formula & symmetry & theory & remark & formation energy [eV per atom] \\
\hline
K5NaSe3 & P-62m, hexagonal & r2SCAN meta-GGA & doubtful: it includes the strain energy of another functional's geometry & -1.11 \\